{"compound": "orthorhombic Pt4 Tm5", "space_group": "Pnma", "method": "r2SCAN meta-GGA", "mean net atomic charge of Tm from Bader analysis [e]": 1.62, "mean net atomic charge of Pt from Bader analysis [e]": -2.02}
{"compound": "NbRhIr4", "space_group": "Cmmm", "method": "r2SCAN meta-GGA", "mean net atomic charge of Nb from Bader analysis [e]": 1.64, "mean net atomic charge of Rh from Bader analysis [e]": -0.26, "mean net atomic charge of Ir from Bader analysis [e]": -0.35}
{"compound": "tetragonal K2 O12 Sr1 V4", "space_group": "P4/nbm", "method": "r2SCAN meta-GGA", "mean net atomic charge of K from Bader analysis [e]": 0.89, "mean net atomic charge of Sr from Bader analysis [e]": 1.71, "mean net atomic charge of V from Bader analysis [e]": 2.26, "mean net atomic charge of O from Bader analysis [e]": -1.04}
{"compound": "rhombohedral K2 O6 Pb1 Te1", "space_group": "R3", "method": "r2SCAN meta-GGA", "mean net atomic charge of K from Bader analysis [e]": 0.87, "mean net atomic charge of Pb from Bader analysis [e]": 2.13, "mean net atomic charge of Te from Bader analysis [e]": 3.35, "mean net atomic charge of O from Bader analysis [e]": -1.20}
{"compound": "orthorhombic Co1 Ge1 V1", "space_group": "Pnma", "method": "r2SCAN meta-GGA", "mean net atomic charge of V from Bader analysis [e]": 1.10, "mean net atomic charge of Co from Bader analysis [e]": -0.41, "mean net atomic charge of Ge from Bader analysis [e]": -0.69}
{"compound": "monoclinic Fe1 K2 Li3 O4", "space_group": "P21/c", "method": "r²SCAN+U", "mean net atomic charge of K from Bader analysis [e]": 0.80, "mean net atomic charge of Li from Bader analysis [e]": 0.88, "mean net atomic charge of Fe from Bader analysis [e]": 1.67, "mean net atomic charge of O from Bader analysis [e]": -1.48}
{"compound": "trigonal C2 Ge2 Ta3 V1", "space_group": "P3m1", "method": "r2SCAN meta-GGA", "mean net atomic charge of Ta from Bader analysis [e]": 1.49, "mean net atomic charge of V from Bader analysis [e]": 1.27, "mean net atomic charge of Ge from Bader analysis [e]": -0.92, "mean net atomic charge of C from Bader analysis [e]": -1.95}
{"compound": "tetragonal Ca5 F1 Sb3", "space_group": "I4/mcm", "method": "r²SCAN+rVV10", "mean net atomic charge of Ca from Bader analysis [e]": 1.42, "mean net atomic charge of Sb from Bader analysis [e]": -2.06, "mean net atomic charge of F from Bader analysis [e]": -0.90}